According to r²SCAN+rVV10, trigonal RbPbBiBr6 [P-31c, #163] has a basal-plane hole effective mass of 17 mₑ and a hole effective mass along the c axis of 5.2 mₑ. At the r2SCAN level, tetragonal Ca4BiAsO [I4mm, #107] shows a ΔEf of -1.84 eV/atom. At the r2SCAN level, monoclinic AgZn5Al [C2/c, #15] shows an average partial charge on silver by Bader partitioning of -0.29 e, an average partial charge on zinc by Bader partitioning of -0.11 e and an average partial charge on aluminum by Bader partitioning of 0.83 e. At the r2SCAN level, orthorhombic YIrZn [Cmcm, #63] shows a shortest Ir–Zn distance of 2.62 angstrom and a shortest Y–Ir distance of 2.88 angstrom.